First-principles data

HfSi (space group P63/mmc) by PBEsol → density of states N(E) averaged over approximately EF ± 0.2 eV 0.161 states/eV per atom, total energy with respect to the Pnma structure 766.0 meV/atom
HfTi3CN2 (space group Imm2) by PBEsol → Debye temperature (elastic) 601.1 K